Relaxed structures from a DFT study of Ga on Si's site near the interface of SiO2 on the polar faces of GaN

They can include metastable forms and reference structures, such as a clean host or a free molecule. Learned potentials proposed many of the starting structures, and made any amorphous part.

A periodic cell (Ga80H6N75O73Si32, charge +1), relaxed in r2SCAN:
266
Lattice="11.4786 0 0 -0.4415 11.4701 0 0.483 -0.349 25.1699" pbc="T T T"
N 2.294 8.858 0.437
N 8.45 7.215 0.516
N 4.585 11.126 0.607
N 9.373 4.194 0.712
N 3.214 5.745 0.726
N 0.108 6.491 0.72
N 5.402 8.022 0.692
N 1.885 0.476 0.848
N 6.241 4.894 0.75
N 10.703 9.574 0.831
N 7.713 10.36 0.847
N 10.308 1.199 0.913
N 7.191 1.936 0.901
N 1.003 3.481 0.856
N 4.102 2.733 0.965
Ga 4.063 9.358 1.214
Ga 8.007 5.446 1.27
Ga 1.869 7.075 1.264
Ga 10.245 7.746 1.253
Ga 7.19 8.557 1.326
Ga 1.022 10.103 1.314
Ga 6.752 0.122 1.381
Ga 3.712 0.894 1.351
Ga 8.972 2.442 1.439
Ga 2.755 4.008 1.44
Ga 11.115 4.752 1.363
Ga 4.989 6.216 1.375
Ga 0.558 1.715 1.5
Ga 5.873 3.198 1.523
Ga 9.447 10.899 1.491
N 10.246 7.786 3.25
N 4.086 9.328 3.223
N 6.747 0.13 3.347
N 3.674 0.901 3.336
N 11.143 4.734 3.328
N 8.054 5.505 3.265
N 4.981 6.265 3.32
N 1.892 7.057 3.255
N 7.184 8.545 3.284
N 1.017 10.082 3.283
N 0.579 1.688 3.426
N 8.947 2.447 3.396
N 5.863 3.201 3.441
N 2.762 3.987 3.377
N 9.413 10.855 3.42
Ga 0.115 6.533 3.905
Ga 8.502 7.27 3.939
Ga 5.409 8.06 3.923
Ga 2.343 8.826 3.93
Ga 10.738 9.55 3.946
Ga 1.908 0.386 3.967
Ga 10.284 1.178 4.026
Ga 7.187 1.908 4.01
Ga 4.08 2.688 4.005
Ga 0.995 3.484 4
Ga 9.371 4.249 3.966
Ga 6.311 5.006 3.983
Ga 3.21 5.781 3.95
Ga 7.632 10.324 3.97
Ga 4.54 11.088 3.959
N 1.895 0.389 5.925
N 0.998 3.471 5.939
N 9.373 4.252 5.922
N 6.305 5.009 5.935
N 3.228 5.771 5.905
N 0.127 6.529 5.886
N 8.505 7.283 5.906
N 5.425 8.057 5.901
N 2.349 8.836 5.899
N 10.749 9.565 5.904
N 7.636 10.33 5.928
N 4.545 11.097 5.927
N 10.287 1.171 5.976
N 7.175 1.922 5.95
N 4.077 2.701 5.96
Ga 8.94 2.46 6.545
Ga 11.148 4.74 6.537
Ga 1.905 7.049 6.506
Ga 10.27 7.801 6.538
Ga 9.414 10.827 6.55
Ga 6.756 0.134 6.572
Ga 3.652 0.899 6.561
Ga 0.595 1.68 6.574
Ga 5.86 3.223 6.56
Ga 2.752 4.001 6.561
Ga 8.055 5.516 6.597
Ga 4.985 6.281 6.575
Ga 7.188 8.556 6.572
Ga 4.112 9.32 6.575
Ga 1.014 10.091 6.581
N 1.935 7.051 8.445
N 6.77 0.139 8.528
N 3.647 0.904 8.514
N 0.614 1.675 8.533
N 8.927 2.459 8.474
N 5.85 3.229 8.507
N 2.722 4.013 8.511
N 11.146 4.719 8.49
N 4.995 6.274 8.547
N 10.269 7.802 8.495
N 7.203 8.56 8.536
N 9.441 10.815 8.5
N 8.04 5.51 8.562
N 4.133 9.318 8.551
N 1.022 10.098 8.561
Ga 10.276 1.176 9.026
Ga 0.161 6.525 9.003
Ga 7.171 1.946 9.139
Ga 4.06 2.725 9.069
Ga 9.378 4.222 9.149
Ga 2.344 8.807 9.149
Ga 4.553 11.134 9.136
Ga 1.914 0.403 9.245
Ga 0.979 3.46 9.205
Ga 6.275 4.982 9.247
Ga 3.22 5.775 9.172
Ga 8.518 7.287 9.203
Ga 5.469 8.034 9.213
Ga 10.752 9.548 9.218
Ga 7.681 10.343 9.176
N 10.244 1.194 10.9
N 0.237 6.531 10.873
N 3.998 2.763 10.953
N 7.135 1.956 11.083
N 9.372 4.212 11.091
N 3.239 5.768 11.114
N 2.387 8.809 11.106
N 7.75 10.369 11.12
N 4.545 11.157 11.112
N 0.908 3.441 11.242
N 8.519 7.274 11.168
N 5.497 8.058 11.226
N 1.938 0.418 11.299
N 6.231 4.954 11.255
N 10.798 9.493 11.252
Ga 4.147 9.352 11.508
Ga 11.112 4.86 11.644
Ga 6.811 0.164 11.723
Ga 0.434 1.572 11.744
Ga 8.928 2.417 11.684
Ga 5.736 3.118 11.742
Ga 10.35 7.61 11.694
Ga 9.54 10.916 11.693
Ga 3.764 1.05 11.763
Ga 2.735 3.996 11.784
Ga 8.026 5.463 11.787
Ga 1.905 7.017 11.757
Ga 7.285 8.619 11.896
Ga 1.095 10.05 11.933
Ga 4.944 6.277 11.955
O 10.636 6.121 13.06
O 10.962 0.328 13.186
O 4.92 2.01 13.191
H 2.796 3.943 13.316
H 1.703 6.911 13.285
O 8.888 1.923 13.421
O 6.195 11.218 13.44
O 8.201 5.359 13.571
O 7.456 8.898 13.687
O 1.459 9.778 13.674
O 4.846 6.403 13.766
Si 9.814 0.912 14.27
Si 9.635 5.58 14.259
Si 7.096 10.307 14.419
Si 5.014 2.396 14.805
O 6.07 3.641 14.835
O 10.223 4.189 14.785
O 3.125 8.043 14.839
O 8.509 11.089 14.753
Si 2.383 9.483 14.95
O 3.57 10.603 14.963
Si 3.947 6.665 15.084
O 2.863 5.442 15.224
O 3.559 2.868 15.311
O 9.689 6.74 15.378
O 10.586 1.67 15.455
O 1.047 3.441 15.458
O 5.484 1.157 15.717
O 6.12 10.184 15.718
Si 2.513 3.98 15.846
Si 10.964 3.209 15.86
O 7.353 5.869 16.02
Si 4.766 11.044 15.982
Si 6.809 4.311 16.143
O 1.544 9.534 16.313
O 4.765 6.802 16.501
Si 8.534 6.901 16.494
O 7.961 3.31 16.584
O 8.232 8.489 16.678
O 10.506 9.87 16.872
O 5.624 4.457 17.256
O 10.597 3.466 17.395
O 2.549 4.108 17.432
Si 0.496 9.566 17.523
Si 9.04 9.619 17.532
O 4.248 10.775 17.486
O 8.089 10.91 17.749
Si 5.253 5.94 17.822
O 9.057 6.414 17.942
Ga 8.934 3.212 18.145
O 0.519 8.133 18.299
O 0.924 10.761 18.547
O 6.528 6.508 18.678
Si 2.711 4.834 18.85
O 4.011 5.803 18.84
Si 4.868 -0.227 19.029
O 9.435 9.152 19.042
Si 8.008 0.239 19.096
O 8.652 1.687 19.053
Si 8.03 5.998 19.146
O 6.407 0.195 19.201
O 1.428 5.755 19.178
O 3.987 1.117 19.267
O 8.154 4.414 19.287
Si 0.958 7.243 19.586
O 2.912 3.618 19.875
O 3.972 10.006 20.001
Si 1.172 -0.153 20.065
O 1.646 1.379 20.288
Si 3.122 2.074 20.252
O 2.217 7.993 20.275
Si 9.453 10.063 20.395
O 8.086 10.902 20.423
O 8.5 6.745 20.504
O 10.66 11.136 20.466
O 11.194 7.033 20.628
Si 2.819 9.339 20.937
O 1.629 10.428 21.073
Si 9.767 7.349 21.309
O 9.613 8.944 21.534
O 3.946 2.192 21.643
O 5.37 0.052 22.322
O 3.229 8.927 22.47
Si 4.815 1.486 22.781
O 9.664 6.727 22.837
O 5.714 8.961 23.414
O 4.909 4.454 23.52
O 1.104 7.647 23.516
O 9.75 2.219 23.644
O 6.029 2.251 23.557
O 8.367 4.423 23.644
O 11.072 4.564 23.554
O 2.317 5.038 23.572
O 1.114 1.2 23.739
O 6.967 6.554 23.663
O 7.779 -0.244 23.817
O 4.278 6.898 23.798
O 8.307 8.631 23.823
Si 2.272 8.703 23.775
O 9.908 10.65 23.84
Ga 5.594 10.701 23.779
O 3.697 1.021 23.93
Ga 0.748 5.897 23.918
Si 8.526 7.045 23.938
O 1.624 10.2 23.884
Ga 6.609 4.026 23.958
Ga 10.849 0.893 24.098
Si 9.788 3.762 24.053
Si 3.766 5.379 24.097
Si 5.731 7.557 24.087
Si 8.439 10.165 24.24
Si 2.303 0.281 24.253
H 7.656 1.555 25.044
H 1.493 3.082 25.001
H 11.129 9.344 24.983
H 4.66 2.409 25.119

A periodic cell (Ga80H6N75O73Si32, net moment 1 μB), relaxed in r2SCAN:
266
Lattice="11.4786 0 0 -0.4415 11.4701 0 0.483 -0.349 25.1699" pbc="T T T"
N 2.292 8.858 0.441
N 8.449 7.214 0.517
N 4.582 11.125 0.608
N 9.371 4.193 0.713
N 3.211 5.744 0.727
N 0.106 6.491 0.723
N 5.4 8.02 0.695
N 6.239 4.891 0.751
N 10.701 9.574 0.831
N 7.711 10.359 0.847
N 1.883 0.476 0.85
N 10.306 1.198 0.915
N 7.188 1.935 0.903
N 1.001 3.48 0.856
N 4.101 2.733 0.97
Ga 4.062 9.358 1.218
Ga 8.004 5.443 1.271
Ga 1.868 7.074 1.268
Ga 10.243 7.746 1.258
Ga 7.188 8.555 1.33
Ga 1.021 10.103 1.318
Ga 6.749 0.121 1.384
Ga 3.711 0.894 1.355
Ga 8.969 2.441 1.442
Ga 2.754 4.006 1.442
Ga 11.113 4.75 1.367
Ga 4.988 6.212 1.376
Ga 0.555 1.714 1.504
Ga 5.871 3.197 1.528
Ga 9.444 10.898 1.495
N 4.084 9.328 3.225
N 6.745 0.13 3.348
N 3.672 0.901 3.338
N 11.14 4.733 3.328
N 8.052 5.505 3.265
N 4.979 6.265 3.321
N 1.89 7.057 3.256
N 10.244 7.786 3.251
N 7.182 8.545 3.285
N 1.015 10.082 3.284
N 0.577 1.688 3.427
N 8.945 2.447 3.397
N 5.861 3.2 3.444
N 2.76 3.987 3.378
N 9.411 10.855 3.421
Ga 0.113 6.533 3.908
Ga 8.5 7.27 3.941
Ga 5.406 8.06 3.925
Ga 2.341 8.827 3.932
Ga 10.736 9.551 3.949
Ga 1.905 0.387 3.969
Ga 10.282 1.179 4.029
Ga 7.185 1.909 4.013
Ga 4.077 2.689 4.007
Ga 0.993 3.484 4.003
Ga 9.369 4.25 3.968
Ga 6.309 5.007 3.985
Ga 3.208 5.781 3.952
Ga 7.629 10.325 3.973
Ga 4.538 11.089 3.961
N 1.893 0.389 5.926
N 0.996 3.47 5.938
N 9.37 4.252 5.922
N 6.303 5.01 5.935
N 3.226 5.77 5.904
N 0.125 6.528 5.886
N 8.503 7.283 5.907
N 5.423 8.057 5.901
N 2.347 8.836 5.9
N 10.746 9.565 5.906
N 7.634 10.33 5.93
N 4.544 11.097 5.928
N 10.285 1.171 5.978
N 7.173 1.922 5.951
N 4.075 2.7 5.96
Ga 8.938 2.459 6.546
Ga 11.146 4.738 6.538
Ga 1.904 7.047 6.507
Ga 10.268 7.799 6.54
Ga 6.755 0.134 6.572
Ga 3.65 0.898 6.561
Ga 0.594 1.679 6.574
Ga 5.858 3.222 6.56
Ga 2.749 4 6.561
Ga 8.054 5.515 6.598
Ga 4.984 6.279 6.575
Ga 7.187 8.554 6.572
Ga 4.111 9.319 6.575
Ga 1.013 10.089 6.581
Ga 9.413 10.826 6.551
N 1.931 7.052 8.444
N 6.768 0.14 8.529
N 3.645 0.905 8.514
N 0.612 1.675 8.533
N 8.925 2.46 8.474
N 5.848 3.231 8.508
N 2.72 4.014 8.51
N 11.144 4.719 8.489
N 4.992 6.276 8.546
N 10.266 7.803 8.496
N 7.2 8.561 8.537
N 9.438 10.816 8.501
N 8.038 5.511 8.563
N 4.13 9.32 8.551
N 1.019 10.099 8.562
Ga 10.273 1.178 9.025
Ga 0.158 6.526 9.002
Ga 7.169 1.948 9.138
Ga 4.057 2.729 9.067
Ga 9.375 4.223 9.147
Ga 2.34 8.807 9.147
Ga 4.551 11.136 9.134
Ga 1.911 0.404 9.243
Ga 0.977 3.463 9.202
Ga 6.272 4.985 9.246
Ga 3.217 5.777 9.171
Ga 8.514 7.288 9.203
Ga 5.465 8.036 9.211
Ga 10.749 9.549 9.217
Ga 7.678 10.345 9.175
N 10.243 1.194 10.899
N 0.232 6.531 10.872
N 3.998 2.763 10.952
N 7.133 1.957 11.083
N 9.368 4.213 11.09
N 3.235 5.771 11.112
N 2.383 8.812 11.104
N 7.748 10.371 11.12
N 4.544 11.158 11.112
N 0.908 3.441 11.239
N 8.515 7.274 11.171
N 5.494 8.06 11.226
N 1.937 0.417 11.3
N 6.228 4.957 11.256
N 10.796 9.493 11.254
Ga 4.144 9.352 11.501
Ga 11.11 4.858 11.637
Ga 6.811 0.164 11.719
Ga 0.434 1.574 11.738
Ga 8.928 2.417 11.68
Ga 5.734 3.12 11.738
Ga 10.348 7.608 11.689
Ga 9.54 10.916 11.69
Ga 3.763 1.051 11.758
Ga 2.733 3.996 11.784
Ga 8.026 5.461 11.786
Ga 1.902 7.016 11.751
Ga 7.284 8.621 11.893
Ga 1.095 10.049 11.933
Ga 4.939 6.277 11.954
O 10.634 6.116 13.061
O 10.962 0.328 13.187
O 4.917 2.016 13.194
H 2.803 3.94 13.312
H 1.693 6.926 13.279
O 8.893 1.932 13.422
O 6.195 11.232 13.44
O 8.198 5.357 13.573
O 7.454 8.905 13.685
O 1.458 9.779 13.676
O 4.839 6.408 13.767
Si 9.816 0.917 14.267
Si 9.632 5.579 14.258
Si 7.094 10.316 14.414
Si 5.012 2.399 14.805
O 6.069 3.643 14.841
O 10.22 4.194 14.798
O 8.507 11.096 14.754
O 3.123 8.047 14.853
Si 2.382 9.486 14.952
O 3.567 10.608 14.966
Si 3.944 6.667 15.088
O 2.861 5.446 15.235
O 3.559 2.869 15.32
O 9.684 6.744 15.374
O 10.587 1.672 15.456
O 1.046 3.444 15.467
O 5.483 1.161 15.719
O 6.12 10.188 15.715
Si 10.962 3.211 15.867
Si 2.513 3.983 15.851
O 7.35 5.872 16.023
Si 4.766 11.048 15.982
Si 6.807 4.314 16.147
O 1.543 9.542 16.317
O 4.764 6.804 16.506
Si 8.532 6.904 16.494
O 7.958 3.313 16.592
O 8.231 8.49 16.683
O 10.505 9.87 16.875
O 5.623 4.459 17.262
O 10.598 3.461 17.404
O 2.552 4.102 17.438
Si 0.494 9.569 17.525
Si 9.038 9.622 17.537
O 4.252 10.778 17.487
Si 5.251 5.942 17.823
O 8.089 10.91 17.757
O 9.059 6.415 17.94
Ga 8.935 3.204 18.151
O 0.52 8.133 18.299
O 0.921 10.763 18.552
O 6.528 6.51 18.68
O 4.013 5.8 18.847
Si 2.714 4.829 18.854
Si 4.872 -0.228 19.032
O 9.44 9.154 19.046
Si 8.01 0.242 19.103
O 8.647 1.69 19.068
Si 8.032 6.001 19.142
O 6.408 0.192 19.212
O 1.43 5.753 19.178
O 3.986 1.113 19.27
O 8.154 4.416 19.287
Si 0.958 7.241 19.585
O 2.912 3.616 19.883
O 3.97 9.998 19.997
Si 1.175 -0.153 20.072
O 1.653 1.376 20.3
Si 3.131 2.072 20.262
O 2.217 7.99 20.273
Si 9.456 10.064 20.398
O 8.088 10.899 20.428
O 8.501 6.747 20.502
O 10.663 11.139 20.472
O 11.194 7.029 20.627
Si 2.822 9.334 20.94
O 1.63 10.421 21.075
Si 9.768 7.348 21.31
O 9.62 8.943 21.535
O 3.964 2.197 21.645
O 5.337 0.036 22.33
O 3.228 8.914 22.469
Si 4.824 1.482 22.79
O 9.66 6.724 22.836
O 5.719 8.959 23.417
O 4.906 4.455 23.523
O 1.099 7.653 23.522
O 6.044 2.234 23.566
O 9.755 2.222 23.639
O 8.359 4.418 23.648
O 11.066 4.57 23.556
O 2.316 5.046 23.571
O 1.11 1.195 23.738
O 6.966 6.558 23.664
O 7.779 -0.248 23.815
O 4.274 6.903 23.806
O 8.315 8.631 23.823
Si 2.275 8.702 23.779
Ga 5.592 10.701 23.775
O 9.906 10.651 23.84
O 3.689 1.048 23.939
Ga 0.747 5.9 23.925
Si 8.524 7.043 23.94
O 1.639 10.205 23.882
Ga 6.599 4.002 23.961
Ga 10.846 0.893 24.104
Si 9.784 3.764 24.055
Si 3.767 5.38 24.098
Si 5.73 7.557 24.091
Si 8.438 10.164 24.242
Si 2.307 0.287 24.256
H 7.647 1.556 25.046
H 1.492 3.08 25.002
H 11.128 9.343 24.984
H 4.66 2.407 25.124

A periodic cell (Ga80H6N75O73Si32, charge -1), relaxed in r2SCAN:
266
Lattice="11.4786 0 0 -0.4415 11.4701 0 0.483 -0.349 25.1699" pbc="T T T"
N 2.295 8.858 0.434
N 8.452 7.212 0.51
N 4.585 11.125 0.602
N 9.373 4.192 0.707
N 6.241 4.891 0.744
N 3.213 5.744 0.721
N 0.108 6.491 0.716
N 5.404 8.019 0.689
N 1.885 0.476 0.845
N 1.003 3.48 0.849
N 10.704 9.573 0.826
N 7.714 10.357 0.843
N 10.308 1.198 0.908
N 7.191 1.934 0.897
N 4.104 2.733 0.965
Ga 4.065 9.358 1.213
Ga 3.713 0.893 1.35
Ga 8.006 5.442 1.265
Ga 1.87 7.074 1.262
Ga 10.245 7.745 1.254
Ga 7.192 8.553 1.325
Ga 1.024 10.102 1.313
Ga 6.752 0.12 1.379
Ga 8.971 2.44 1.438
Ga 2.756 4.006 1.437
Ga 11.115 4.75 1.361
Ga 4.99 6.211 1.371
Ga 0.558 1.714 1.499
Ga 5.874 3.197 1.522
Ga 9.447 10.898 1.49
N 1.892 7.057 3.248
N 10.245 7.785 3.244
N 4.086 9.327 3.217
N 6.747 0.129 3.342
N 3.673 0.9 3.331
N 11.142 4.733 3.32
N 8.054 5.505 3.257
N 4.981 6.265 3.313
N 7.185 8.544 3.279
N 1.017 10.081 3.277
N 0.579 1.688 3.42
N 8.947 2.446 3.39
N 5.863 3.2 3.437
N 2.761 3.987 3.37
N 9.413 10.855 3.416
Ga 3.21 5.781 3.949
Ga 0.114 6.532 3.905
Ga 8.502 7.269 3.938
Ga 5.408 8.059 3.922
Ga 2.343 8.826 3.929
Ga 10.738 9.55 3.947
Ga 1.907 0.386 3.967
Ga 10.284 1.179 4.027
Ga 7.186 1.908 4.01
Ga 4.079 2.689 4.004
Ga 0.994 3.484 3.999
Ga 9.37 4.25 3.964
Ga 6.311 5.006 3.981
Ga 7.631 10.324 3.97
Ga 4.54 11.088 3.959
N 1.893 0.388 5.92
N 7.174 1.922 5.945
N 0.996 3.469 5.929
N 9.371 4.251 5.914
N 6.304 5.009 5.927
N 3.227 5.77 5.895
N 0.126 6.528 5.877
N 8.504 7.283 5.9
N 5.424 8.057 5.893
N 2.348 8.837 5.891
N 10.748 9.564 5.899
N 7.635 10.33 5.924
N 4.544 11.097 5.922
N 10.287 1.171 5.972
N 4.075 2.7 5.953
Ga 8.939 2.459 6.544
Ga 11.147 4.738 6.538
Ga 1.905 7.046 6.508
Ga 10.271 7.798 6.54
Ga 6.755 0.134 6.571
Ga 3.651 0.899 6.561
Ga 0.596 1.68 6.574
Ga 5.858 3.223 6.559
Ga 2.748 4.001 6.562
Ga 8.054 5.514 6.596
Ga 4.984 6.279 6.574
Ga 7.187 8.554 6.571
Ga 4.111 9.318 6.574
Ga 1.015 10.088 6.582
Ga 9.415 10.825 6.55
N 1.932 7.052 8.433
N 6.767 0.141 8.524
N 3.646 0.905 8.509
N 0.613 1.675 8.528
N 8.925 2.459 8.469
N 5.848 3.232 8.502
N 2.72 4.014 8.5
N 11.144 4.718 8.479
N 4.994 6.277 8.535
N 10.267 7.803 8.489
N 7.201 8.562 8.531
N 4.129 9.32 8.544
N 9.44 10.815 8.496
N 8.038 5.51 8.557
N 1.02 10.098 8.558
Ga 10.274 1.178 9.024
Ga 0.162 6.524 9.009
Ga 7.167 1.95 9.138
Ga 4.054 2.732 9.07
Ga 9.378 4.225 9.146
Ga 4.549 11.135 9.134
Ga 1.912 0.403 9.245
Ga 0.979 3.466 9.206
Ga 6.269 4.987 9.246
Ga 3.218 5.778 9.18
Ga 8.516 7.288 9.201
Ga 5.464 8.034 9.21
Ga 2.34 8.801 9.153
Ga 10.75 9.546 9.22
Ga 7.679 10.345 9.173
N 10.243 1.193 10.896
N 3.996 2.764 10.949
N 0.231 6.528 10.869
N 7.131 1.96 11.08
N 9.365 4.213 11.085
N 3.233 5.774 11.097
N 2.382 8.807 11.1
N 7.749 10.373 11.115
N 4.542 11.157 11.109
N 0.905 3.441 11.23
N 8.514 7.276 11.164
N 5.493 8.061 11.221
N 1.937 0.415 11.297
N 6.224 4.959 11.252
N 10.796 9.492 11.252
Ga 4.139 9.35 11.5
Ga 11.11 4.86 11.638
Ga 6.81 0.166 11.716
Ga 0.435 1.577 11.737
Ga 8.928 2.419 11.678
Ga 5.728 3.122 11.74
Ga 10.351 7.599 11.692
Ga 9.542 10.917 11.691
Ga 3.763 1.056 11.76
Ga 2.732 4.006 11.798
Ga 8.023 5.462 11.784
Ga 1.9 7.004 11.791
Ga 7.282 8.62 11.889
Ga 1.1 10.041 11.932
Ga 4.923 6.275 11.955
O 10.61 6.114 13.053
O 10.962 0.329 13.183
O 4.912 2.013 13.192
H 2.803 3.944 13.316
H 1.682 6.923 13.297
O 8.892 1.928 13.415
O 6.198 11.236 13.436
O 8.183 5.357 13.569
O 7.457 8.912 13.679
O 1.471 9.779 13.674
O 4.822 6.427 13.764
Si 9.819 0.923 14.269
Si 9.617 5.574 14.258
Si 7.096 10.321 14.412
Si 5.004 2.409 14.805
O 6.052 3.655 14.832
O 10.21 4.188 14.787
O 8.51 11.1 14.751
O 3.138 8.061 14.9
Si 2.389 9.491 14.958
O 3.565 10.624 14.963
Si 3.952 6.674 15.107
O 3.546 2.863 15.317
O 2.877 5.453 15.279
O 10.601 1.677 15.446
O 9.679 6.738 15.375
O 1.038 3.468 15.466
O 5.482 1.17 15.716
O 6.118 10.194 15.708
Si 10.954 3.221 15.877
Si 2.509 3.985 15.859
O 7.357 5.849 16.03
Si 4.767 11.058 15.977
Si 6.821 4.283 16.152
O 1.535 9.572 16.315
O 4.794 6.807 16.512
Si 8.532 6.881 16.507
O 7.948 3.27 16.587
O 8.226 8.471 16.69
O 10.495 9.86 16.869
O 5.626 4.441 17.263
O 10.592 3.469 17.405
O 2.549 4.063 17.452
Si 0.485 9.574 17.519
Si 9.029 9.606 17.539
O 4.254 10.786 17.483
Si 5.271 5.928 17.82
O 8.072 10.882 17.76
O 9.071 6.409 17.95
Ga 8.916 3.207 18.15
O 0.531 8.135 18.29
O 0.903 10.766 18.554
O 6.54 6.488 18.689
Si 2.72 4.822 18.848
O 4.019 5.79 18.835
Si 4.88 -0.223 19.027
O 9.461 9.156 19.049
Si 8.018 0.247 19.097
O 8.664 1.678 19.059
O 6.411 0.192 19.22
O 1.438 5.752 19.171
Si 8.047 5.969 19.15
O 3.988 1.116 19.27
O 8.189 4.404 19.334
Si 0.962 7.24 19.574
O 2.913 3.623 19.899
O 3.969 10.002 19.991
Si 1.17 -0.15 20.074
O 1.658 1.376 20.307
Si 3.134 2.076 20.262
O 2.22 7.989 20.269
Si 9.458 10.067 20.399
O 8.087 10.893 20.427
O 8.5 6.763 20.5
O 10.663 11.146 20.49
O 11.201 7.032 20.622
Si 2.822 9.336 20.93
O 1.629 10.419 21.073
Si 9.769 7.352 21.297
O 9.633 8.947 21.539
O 3.968 2.196 21.647
O 5.332 0.03 22.33
O 3.23 8.913 22.461
Si 4.83 1.479 22.786
O 9.67 6.727 22.831
O 5.723 8.958 23.413
O 4.906 4.454 23.52
O 1.1 7.656 23.52
O 6.05 2.23 23.564
O 9.756 2.22 23.635
O 8.362 4.418 23.646
O 11.071 4.565 23.553
O 2.317 5.051 23.565
O 1.112 1.195 23.734
O 6.97 6.556 23.658
O 7.783 -0.249 23.811
O 4.278 6.903 23.801
O 8.316 8.629 23.82
Si 2.278 8.704 23.77
O 9.911 10.648 23.84
Ga 5.596 10.701 23.767
O 3.692 1.052 23.94
Ga 0.745 5.903 23.916
Si 8.53 7.042 23.931
O 1.642 10.207 23.877
Si 9.786 3.762 24.049
Ga 6.601 3.998 23.951
Ga 10.849 0.891 24.097
Si 3.769 5.381 24.092
Si 5.735 7.555 24.085
Si 8.441 10.162 24.238
Si 2.311 0.288 24.251
H 7.648 1.556 25.04
H 1.494 3.079 24.995
H 11.131 9.342 24.979
H 4.664 2.407 25.119
